First-principles data

When SiH₂I₂(ad) → SiHI₂(ad) + H(ad) on Co/Si-terminated CoSi(100) precovered with PF₃ at 4.3 × 10¹⁴ cm⁻² (1.17 nm² of surface per periodic cell) is calculated with optB88-vdW//rev-vdW-DF2 (remark: the same calculation in rev-vdW-DF2 missed its lab check on clean surfaces' barriers), the activation barrier from the adsorbed reactant is 0.48 eV, the reverse activation barrier from the separately adsorbed products is 0.45 eV and the energy of the transition state relative to the gas-phase reactant is -0.58 eV.
We ran r2SCAN+rVV10 on Ag(111) + 1.2 N/nm² (adsorbed on the bare surface) (simulation cell with a 0.86 nm² cross-section parallel to the surface) and found that its mean Bader charge (added N bonded to 3 Ag, in an fcc hollow) is -0.82 e and its mean N-Ag bond length (added N bonded to 3 Ag, in an fcc hollow) is 2.071 Å.
When AlH(CH₃)₂ on the Al-terminated (101̄1) surface of Ni₂Al₃ is calculated with detailed balance with unit sticking on rev-vdW-DF2 (remark: this method missed its lab check on binding energies), the log10 of the desorption rate constant in s⁻¹ (200 °C) is -1.6, the log10 of the desorption rate constant in s⁻¹ (300 °C) is 1.6 and the log10 of the desorption rate constant in s⁻¹ (400 °C) is 3.8.
When a free-standing (0001) slab, 2.06 nm thick, of trigonal Al₃Pd₂ (P3̄m1) (20 atomic layers, Al termination top and bottom, bulk-truncated d_12(Al–Pd) = 1.02 Å, 300 K, I ∥ [112̄0], site-projected within atomic spheres) is calculated with DFT-r2SCAN, the share of the ballistic conductance (layer 7 from the top, Pd) is 10.2 %, the share of the ballistic conductance (layer 8 from the top, Al) is 1.8 %, the share of the ballistic conductance (layer 9 from the top, Pd) is 10.0 % and the share of the ballistic conductance (layer 10 from the top, Al) is 2.0 %.
We ran r2SCAN on HSE06 geometries on the copper interstitial in c-silicon (charge 0, spin 1/2, about Td symmetry, nucleus: Cu with 10 Si at 2.42 to 2.76 Å, part of the defect and with the most spin) (remark: transition-metal guests' couplings missed their lab check; probably depends on the cell's size) and found that its isotropic ⁶³Cu hyperfine coupling a is 1495 MHz and its axial ⁶³Cu hyperfine coupling b (A∥ = a + 2b) is 0.00 MHz.
When cleavage on the (10-10) plane of HfS2 (P-3m1) (1T polytype, cut between atomic planes 1.05 Å apart, with S outermost on both sides) is calculated with rev-vdW-DF2 on rescaled r2SCAN+rVV10 geometries (remark: not checked against measurements), the rigid work of separation (both faces together, unrelaxed) is 2.14 J/m² and the peak traction (in rigid separation, estimated at r2SCAN+rVV10's peak opening) is 15.0 GPa.
When the reactant complex of the gas-phase protolysis WHCp2Cl + HCl → WCp2Cl2 + H2 (singlet state) is calculated with r2SCAN-D4//ωB97X-D3(BJ) (remark: not checked against measurements), the enthalpy at 298 K relative to the separated reactants is -35.7 kJ/mol.
We ran r2SCAN+rVV10 on the reaction HBr(g) → HBr(surface, split or whole) on m-ZrO₂(1̄11), initially bare, θ(HBr) = 10.5 nm⁻² (simulation cell with a 1.33 nm² cross-section parallel to the surface) (remark: not checked against measurements; a rebuilt layer, which a real surface needn't reach) and found that its mean reaction energy (from zero up to this coverage) is -0.99 eV and its mean reaction energy (from 6.8 per nm² up to this coverage) is -0.13 eV.
When Cl diffusion along the Σ5 twist grain boundary on the (001) plane of fcc Ir is calculated with DFT-PBEsol (remark: the same calculation in r2SCAN missed its lab check), the migration barrier of the pair of substitutional Cl and a vacancy on Ir sites (along [310]) is 2.36 eV and the migration barrier of the pair of substitutional Cl and a vacancy on Ir sites (along [-130]) is 2.36 eV.
When the reaction CH₃CH₂I* → C₂H₅* + I* on Ru(0001) precovered with 4.9 C₂H₅ per nm² (1.02 nm² of surface per periodic cell) is calculated with RPBE//rev-vdW-DF2 (remark: the layer has a lower arrangement that the search missed; the program warned about an electronic state; the search may have missed a lower arrangement of the layer), the reverse activation barrier from the separately adsorbed products is 1.61 eV and the energy of the transition state less that on the clean surface, both relative to the gas is 1.42 eV.
When a C atom (bonded to 4 Si at 1.86 to 1.91 Å; 3.1 Å from the defect's centre; 3.8 Å into the 4H-SiC from the interface at the Si face (0001) of 4H-SiC) at a C vacancy (charge +2; 6.4 Å into the 4H-SiC from the interface at the Si face (0001) of 4H-SiC) in a stack of SiO₂/4H-SiC (polar faces) is calculated with DFT-HSE06 (remark: one small model of the interface), the intrinsic-atomic-orbital (IAO) charge of C (ground state) is -1.03 e.
When Ti on In's site in wurtzite InN (P63mc) (charge +1, no free-carrier scattering, 1e20 defects/cm³) is calculated with r2SCAN + T-matrix and Boltzmann transport (remark: this method missed its lab check on dopants that give free carriers; the defect's scattering is probably a little low), the lattice thermal conductivity at 300 K (perpendicular to c) is 66.2 W/(m K) and the lattice thermal conductivity at 300 K (along c) is 70.9 W/(m K).
We ran r2SCAN+rVV10 on the band of the Al-O stretch of O bonded to two Al and Hf (mixed with the Al-O stretch of O bonded to three Al and Hf; one mode per cell) at the reacting site before the step HfCl3* → HfCl2* + Cl* (earlier: HfCl4 dissociates at its bond to Cl) on bare α-Al2O3(0001) (1.4 nm² cell) (remark: such values missed their lab check in r2SCAN+rVV10; other bonds also changed, which the equation doesn't show; less sure, as it couples to atoms that were held) and found that its harmonic wavenumber is 740 cm-1.
When CdTe (F-43m) (in compression along [111], other stresses relaxed) is calculated with DFT-r2SCAN, the transverse strain (along [1-10], at 12% compressive strain) is 3.7 %, the transverse strain (along [1-10], at 14% compressive strain) is 4.3 %, the transverse strain (along [1-10], at 16% compressive strain) is 4.9 %, the transverse strain (along [1-10], at 18% compressive strain) is 5.5 %, the transverse strain (along [1-10], at 20% compressive strain) is 6.1 % and the transverse strain (along [1-10], at 22% compressive strain) is 6.6 %.
When interstitial H in zinc-blende GaP (F-43m) (net spin 0 μB at charge +1 and 1 μB at charge 0, in a metastable form at charge +1) is calculated with r2SCAN + one-dimensional multiphonon theory with HSE06 coupling (remark: one charge is never the lowest (negative U); other routes probably dominate; such values missed their lab check badly, and real capture can be far faster), the direct multiphonon capture cross-section at 300 K (hole capture at charge 0) is 2.5e-18 cm².
When V_P near the interface of Al₂O₃ with the In-terminated (001) face of InP (4.9 Å into the InP from interface 2, the lower cation-terminated (001) face of InP against Al2O3, at a site bonded to 4 In) is calculated with HISS (remark: one site in one model; a metastable level in HSE06; the same calculation in HSE06 missed its lab check), the transition level above valence band of InP (+3/+2) is 0.64 eV, the transition level above valence band of InP (+2/+1) is 0.36 eV, the transition level above valence band of InP (+1/0) is 1.38 eV and the transition level above valence band of InP (0/-1) is 1.25 eV.